Calculated properties

| Compound | System | Theory | Remark | Result |
|---|---|---|---|---|
| Cu(111) slab, initially bare, with Cl surface coverage of 9.1 atoms per square nanometre | 0.66 nm² cell | r²SCAN+rVV10 | - | mean Bader charge before the modification (surface Cu bonded to 1 Cl of the added atoms) -0.03 e; mean Bader charge after the modification (surface Cu bonded to 1 Cl of the added atoms) 0.19 e; mean length of the intact back bonds to Cu before the modification (surface Cu bonded to 1 Cl of the added atoms) 2.513 Å; mean length of the intact back bonds to Cu after the modification (surface Cu bonded to 1 Cl of the added atoms) 2.496 Å |
| the gas-phase reaction GePhCl3 → GeCl3 + Ph | - | ωB97M-V//PBE0-D3(BJ) | not checked against measurements | bond dissociation enthalpy at 298 K 363.2 kJ/mol; Gibbs energy of reaction at 298 K and 1 bar 309 kJ/mol; Gibbs energy of reaction at 500 K and 1 bar 270 kJ/mol; Gibbs energy of reaction at 700 K and 1 bar 232 kJ/mol |
| non-crystalline Al2O3 with 7.2 surface OH groups per square nanometer | reaction OH* + tBuCOOH → O2CtBu* + H2O (tBuCOOH = pivalic acid), 1.11 nm² cell | r²SCAN+rVV10 | this method missed its lab check on barriers; includes a surface proton's move; one patch of a glass that a learned potential made; the slab has a lower form | activation barrier (from the adsorbed state) 0.35 eV |
| Si(100)-(2×1) with mixed OH/H termination, one OH and one H on every dimer, all OH on a common side of the row | etch step (*Si)2(*SiH)Si(OH) + HCl(g) → (*Si)(*SiH)SiCl(OH) + *SiH (HCl breaking the Si-Si back bond), 1.18 nm² cell | ωB97M-V//r²SCAN+rVV10 with a CCSD(T) cluster correction | not checked against measurements | adsorption energy before reaction (negative if bound) -0.44 eV; reaction energy (from the separated reactants to the product) -0.44 eV |
| low-cristobalite SiO2 (101) facet terminated by single silanols at 4.9/nm² | C atom (in C4H11NSi; bonded to 3 H and N) of the adsorbed product of the step O-SiMe2(NMe2)* + H → O-SiMe2(NMeCH2)* + H2 (earlier: SiMe2(NMe2)2 binds at O-H and loses NMe2 as HNMe2), coverage 0.61 per nm² | PBEsol ΔSCF on r²SCAN+rVV10 geometries | not checked against measurements; the product may have lower forms | core-level C 1s binding-energy shift (relative to C bonded to 3 H and N in gaseous SiMe2(NMe2)2) 0.24 eV |
| Mo(110) with half a monolayer of O adsorbed at three-fold hollows in a (2×1) pattern | F atom (in F4Mo; bonded to Mo, and to Mo of the surface) of reacted MoF6 (split into F4Mo (on Mo and O) and 2 × F (on Mo)), coverage 0.89 per nm² | r²SCAN+rVV10 | other products may be lower | bond length F-Mo 2.15 Å; bond length F-Mo (to the surface) 2.02 Å; height above the adsorbate-free surface's top heavy atom 0.9 Å |
| amorphous WO3 with 4.1 OH per nm² (a model of tungsten's native oxide) | reaction O-[C3H9Si]* + Hf(NMe2)4 → O-Hf(NMe2)3* + [C3H9Si]NMe2 (Hf(NMe2)4 = tetrakis(dimethylamido)hafnium) at a full inhibitor layer of (dimethylamino)trimethylsilane (bound by SiMe3(NMe2) + H* → SiC3H9* + C2H7N; 2.7 per nm²), 1.46 nm² cell, gas at 10 Pa | transition-state theory on HSE06-D3(BJ)//r²SCAN+rVV10 | not checked against measurements; a lower path may exist; a surface atom is drawn up, over an unknown barrier; an unconfirmed saddle; one patch of a glass that a learned potential made; with estimated vibrations | log10 of the net rate per site in s⁻¹, ignoring competing reactions (150 °C) -25.2; log10 of the net rate per site in s⁻¹, ignoring competing reactions (250 °C) -21.5; log10 of the net rate per site in s⁻¹, ignoring competing reactions (350 °C) -18.9 |
| gas-phase reaction Al(N(CH3)2)2I → AlH(N(CH3)2)I + CH3NCH2 | - | ωB97M-V//PBE0-D3(BJ) | not checked against measurements | reaction enthalpy at 298 K 167.0 kJ/mol |